When the reaction Si-H* + MoOCl4 → Si-Cl* + MoHOCl3 on (101) surface of α-cristobalite SiO₂ with 4.9 Si–H bonds per nm² (1.63 nm² surface unit cell, gas-phase pressure of 10 Pa) is calculated with transition-state theory on optB88-vdW//r²SCAN+rVV10 (remark: r2SCAN+rVV10 missed its lab check on sticking probabilities), the base-10 logarithm of the per-site net rate in s⁻¹ at 150 °C, assuming no competing reactions is -7.8, the base-10 logarithm of the per-site net rate in s⁻¹ at 250 °C, assuming no competing reactions is -6.4, the base-10 logarithm of the per-site net rate in s⁻¹ at 350 °C, assuming no competing reactions is -5.5 and the base-10 logarithm of the per-site net rate in s⁻¹ at 450 °C, assuming no competing reactions is -4.8. When initially clean amorphous InGaZnO₄ with 12.0 adsorbed H atoms per nm² (1.16 nm^2 surface supercell) is calculated with r²SCAN+rVV10 (remark: a rebuilt layer, which a real surface needn't reach; from a provisional projection; one patch of a glass that a learned potential made), the average ICOHP per intact Ga–O backbond prior to modification, for raised surface Ga coordinated to 1 added H is -6.46 eV and the average ICOHP(Ga–O) after modification over the back bonds that remain intact for a lifted surface Ga bound to 1 added H is -5.47 eV. We ran rev-vdW-DF2//r²SCAN+rVV10 on the etch step (*Si)Si(OH)3 + H2O(g) + H2O(g) → *SiH + H2O(g) + Si(OH)4(g) (H2O breaking the last Si-Si back bond, with a second H2O as the proton's relay; once the site has reacted with 2 H2O) on (111) surface of silicon with every outermost atom terminated by a single hydrogen atom (supercell cross-section 1.15 nm²) (remark: not checked against measurements; may include the relief of strain in an etched pit) and found that its reaction energy from separated reactants to separated products is -1.20 eV, its energy change on forming the adsorbed products from the separated reactants is -1.98 eV and its desorption energy E_des of both gas-phase products is 0.78 eV. We ran transition-state theory on r²SCAN+rVV10 on the reaction O-H* + Hf(MeCp)2Me(OMe) → O-Hf(MeCp)2(OMe)* + CH4 (Hf(MeCp)2Me(OMe) = methoxo(methyl)bis(methylcyclopentadienyl)hafnium) at a full inhibitor layer of acetylacetone (enol) (bound by Hacac + OH* → C5H7O2* + H2O; 3.3 per nm²), less one molecule per cell, on a-HfO₂ slab with 6.7 surface OH per nm² (1.19 nm² surface unit cell, gas-phase pressure of 10 Pa) (remark: not checked against measurements; an unconfirmed saddle; one patch of a glass that a learned potential made; the separated products may be too high; with estimated vibrations) and found that its base-10 logarithm of the per-site net rate in s⁻¹ at 150 °C, assuming no competing reactions is -18.4, its base-10 logarithm of the per-site net rate in s⁻¹ at 250 °C, assuming no competing reactions is -15.8 and its base-10 logarithm of the per-site net rate in s⁻¹ at 350 °C, assuming no competing reactions is -14.0.